Computed values

Mg8InGa2 [No. 2] by r2SCAN → product of resistivity and electron mean free path along the least favourable axis 14.0 ×10⁻¹⁶ Ω m²
NdRh3Si2 [No. 74] by r2SCAN → product of resistivity and electron mean free path along the least favourable axis 53.7 ×10⁻¹⁶ Ω m²